Computed values

When intermetallic Fe3CoPdNi (P4mm) is calculated with PET-OMat-S (machine-learned potential) (remark: without LO-TO splitting), the highest zone-center phonon frequency is 249 cm-1.

When Nb3SnC (Cmcm) is calculated with PET-MAD-S 1.6 (machine-learned potential) (remark: without LO-TO splitting), the highest zone-center phonon frequency is 625 cm-1.